| formula | symmetry | system | method | remark | result |
|---|---|---|---|---|---|
| Si | Ia-3, cubic | Cr at a substitutional site (Cr_Si), site fraction 1/64 | BEEF-vdW | doubtful: it includes the strain energy of another functional's geometry | substitutional energy 1.51 eV |
| Bi3SbO2S4 | Cm, monoclinic | - | WC | - | cell volume per atom 22.0 A^3/atom |
| Sn3AsTe2(110) surface | I4/mmm, tetragonal | slab thickness = 9.1 Å | HSE06 hybrid DFT | - | calculated energy band gap 0.00 eV |
| RbGaCr2O8 | C2/m | Ca substituting for Rb, 1 in 4 | HISS | - | calculated maximum gap around the Fermi energy 2.506 eV; calculated HOMO-LUMO energy gap ΔEHL 0.380 eV; net spin magnetization integrated over the cell 1 Bohr magnetons; maximum local spin moment 0.517 Bohr magnetons |
| Be4CdZn3Te8 | P3m1 | neutral Te vacancy (site 6 of 8), 48-atom cell | GGA-PBEsol | - | calculated maximum gap around the Fermi energy 1.196 eV; calculated HOMO-LUMO energy gap ΔEHL 1.196 eV |
| W3TaS4Se4 | Pm, monoclinic | Bi on the W site (Bi_W) (site 3 of 3), site fraction 1/6 | HSE06+D3(BJ) | - | DOS within ~0.4 eV of EF 0.299 states/eV per atom |
| Ca2Pt2Cd | - | (010) film, about 9 Å thick, with Au for the outermost Pt | GGA-PBEsol | - | mean nearest-neighbour distance 2.787 Å; height difference Δz between the highest and lowest atoms 8.406 Å; distance from a substituted site to the nearest host atom in the film 2.643 Å |
| Eu3Bi2S4F4 | I4/mmm | sheet, 2 layers | HSE06+D3(BJ) | - | net magnetic moment μ 1.59 μB per atom |